Task: estimate the r2SCAN+rVV10 result for wurtzite AlN with In on 16.7% of the cation sites ((0001) film at 0% biaxial strain, one quasi-random Al40In8N48 cell).
Answer: average Born effective charge of Al perpendicular to the c axis 2.56 e, Z*_33(Al), mean, with axis 3 along c 2.69 e, average Born effective charge of In perpendicular to the c axis 2.64 e, Z*_33(In), mean, with axis 3 along c 2.88 e, average Born effective charge of N perpendicular to the c axis -2.57 e and Z*_33(N), mean, with axis 3 along c -2.72 e